Calculated properties

According to DFT (r2SCAN), an In atom (bonded to 6 O; to 5 O without the defect; 3.33 Å from the defect) at interstitial H (charge -1; as H on metal; nearest metals Zn at 1.7 Å, Zn at 1.7 Å, Zn at 1.8 Å, In at 2.9 Å and Zn at 3.3 Å) in amorphous In-Ga-Zn oxide (In:Ga:Zn = 5:1:6) (remark: such values missed their lab check, which had only other elements; a learned potential made the glass; usually not the lowest form at this charge; includes a lasting rearrangement of the glass) has a quadrupole coupling C_Q of ¹¹⁵In of -351 MHz and a field-gradient asymmetry η of 0.34.
At the a collision-limit estimate on r²SCAN-D4//PBE0-D3(BJ) level, the gas-phase reaction WF5(OH) → WF5 + OH (remark: not checked against measurements) shows a log10 of an upper bound on the high-pressure rate constant in s⁻¹ (200 °C) of -28.5, a log10 of an upper bound on the high-pressure rate constant in s⁻¹ (300 °C) of -20.4 and a log10 of an upper bound on the high-pressure rate constant in s⁻¹ (400 °C) of -14.7.
According to harmonic transition-state theory on RPBE//rev-vdW-DF2, the reaction Al(C2H5)3* → Al(C2H5)2* + C2H5* on Al/Sc-terminated Al3Sc(111) precovered with 10.3 Sc per nm² (1.16 nm² cell) (remark: the saddle has no imaginary mode on a rigid slab; the surface itself rearranges; the program warned about an electronic state; may be too fast, as any rise to the separated fragments isn't counted) has a log10 of the reaction probability per collision from the gas (300 °C) of 0.0.
According to r²SCAN with semicore states, an In atom (bonded to 5 O at 2.13 to 2.34 Å) in In-Ga-O in the amorphous phase (In:Ga at. ratio 1:1) (no defects, quench #3) (remark: such values missed their lab check, which had only other elements; a learned potential made the glass) has a quadrupole coupling C_Q of ¹¹⁵In of 330 MHz.
At the LAK on r²SCAN geometries level, the 96 O atoms in amorphous InGaZnO4 (cooled at 270 K/ps) (defect-free, quenched sample 7) (remark: such values missed their lab check; a learned potential made the glass) shows a mean size of the quadrupole coupling C_Q of ¹⁷O (over all) of 3.52 MHz, a mean size of the quadrupole coupling C_Q of ¹⁷O (over the 46 bonded to 3 metals) of 4.61 MHz and a mean size of the quadrupole coupling C_Q of ¹⁷O (over the 48 bonded to 4 metals) of 2.54 MHz.
According to rev-vdW-DF2, the band of the antisymmetric C-H stretch of CH3 bonded to Si (6 modes per cell) at the reacting site after the step Si-H* + SiMe3(NMe2) → Si-SiMe3* + HNMe2 on Si(111) with a full monolayer of H in on-top sites (1.2 nm² surface cell) (remark: the product may have lower forms) has a harmonic wavenumber (intensity-weighted mean) of 3005 cm-1.
According to optB88-vdW//rev-vdW-DF2, CH$_3$CO adsorbed on Zn-precovered Ir(111) with 15.5 Zn atoms per nm² (supercell area of 1.03 nm²) (remark: the same calculation in rev-vdW-DF2 missed its lab check on clean surfaces) has a formation energy (against CH4(g), H2O(g) and H2(g)) of 2.68 eV and a change in adsorption energy from the clean surface (positive if weaker) of 1.45 eV.
At the HISS level, missing O atom near the interface of amorphous Al$_2$O$_3$ with amorphous InGaZn$_4$O$_7$ (at a depth of 3.0 Å in amorphous Al$_2$O$_3$ from interface 1, 3-fold coordinated by Al) (remark: one site in one model; one charge is only metastable; the defect moves or rebonds away from this site; includes a wider rearrangement of the stack; not converged with the cell's size; a lower structure may be missing; the same calculation in HSE06 missed its lab check) shows a transition level above valence band of amorphous InGaZn4O7 (+2/+1) of 5.68 eV.
At the PBE0-D3(BJ)//ωB97X-D3(BJ) level, the gas-phase dissociative ionization e⁻ + GeCl3(Me-amd) → GeCl3 + Me-amd⁺ (rearranged) + 2 e⁻ (Me-amd: N,N'-dimethylacetamidinato) (remark: not checked against measurements) shows a thermochemical threshold energy at 0 K of 11.41 eV.
According to RPBE//rev-vdW-DF2, the reaction Ti(N(CH3)2)2(NH2)(Cp)* → Ti(N(CH3)2)2Cp(NH)* + H* on N/Ti-terminated TiN(100) has an activation barrier from the adsorbed reactant of 1.20 eV.
At the DFT (r2SCAN) level, a Zn atom (bonded to 4 O; 2.81 Å from the defect) at an O vacancy holding two H (charge +2; as one H on metal and a hydroxyl; the missing O was bonded to 2 In and 2 Zn; nearest metals Zn at 1.8 Å, Zn at 2.3 Å, In at 2.5 Å, In at 2.6 Å and Zn at 2.8 Å) in In-Zn-O in the amorphous phase (In:Zn at. ratio 1:3) (remark: such values missed their lab check; a learned potential made the glass) shows a quadrupole coupling C_Q of ⁶⁷Zn of 19.4 MHz and a field-gradient asymmetry η of 0.31.
At the PBEsol ΔSCF on r²SCAN+rVV10 geometries level, a Hf atom (in Cl3Hf; bonded to 3 Cl, and to 3 O of the surface) of the adsorbed product of the step O-H* + HfCl4 → O-HfCl3* + HCl on hydroxylated alpha-phase Al$_2$O$_3$ (0001) with 15.3 × 10¹⁴ bridging OH groups per cm² (θ = 0.73 nm⁻²) (remark: its lab check passed, but had no case like this; its calibration, in a metal, may not carry over; the product may have lower forms; less sure for a transition metal in a compound) shows a core-level Hf 4f7/2 binding energy (from the vacuum level of the adsorbate-free surface, calibrated to one measured line) of 20.67 eV.
According to B3LYP-D4/C-PCM, the second intermediate species formed as HF splits the silicon–germanium bond of SiH(GeH$_3$)(SiH$_3$)-GeH$_3$ (a cluster mimicking SiGe) in aqueous solution (3 further explicit waters, etchant at 1 mol/L, associative path; at this point: with the bond broken and a new group on the center) has a Si-Ge distance (bond to the leaving group) of 3.691 Å, a Si-F distance (new bond) of 1.670 Å and an angle between the new bond and the bond to the leaving group of 167 degrees.
According to r²SCAN+rVV10//rev-vdW-DF2, the reaction Co(CO)* → Co* + CO* on Si-terminated CoSi2(111) precovered with 16.1 Si per nm² (supercell area of 1.12 nm²) (remark: the same calculation in rev-vdW-DF2 missed its lab check on clean surfaces' barriers; the saddle has no imaginary mode on a rigid slab) has an activation barrier from the adsorbed reactant of 1.88 eV, a reverse activation barrier from the separately adsorbed products of 0.03 eV and an energy of the transition state less that on the clean surface, both relative to the gas of 0.86 eV.
According to ωB97X-D3(BJ), gaseous AsOCl2 (name: dichlorooxoarsenic) has a harmonic wavenumber (mode 1 of 6 in ascending order) of 158 cm-1, a harmonic wavenumber (mode 2 of 6 in ascending order) of 198 cm-1, a harmonic wavenumber (mode 3 of 6 in ascending order) of 222 cm-1, a harmonic wavenumber (mode 4 of 6 in ascending order) of 415 cm-1, a harmonic wavenumber (mode 5 of 6 in ascending order) of 423 cm-1 and a harmonic wavenumber (mode 6 of 6 in ascending order) of 890 cm-1.
At the r²SCAN+rVV10//rev-vdW-DF2 level, the reaction Mo(CH2CHCH2)Cp(CO)2* → Mo(cyclo[CCHCHCHCH])(CH2CHCH2)(CO)2* + H* on Mo(321) (remark: this method puts whole depositions too far uphill) shows a reaction energy (each species adsorbed separately) of -1.13 eV.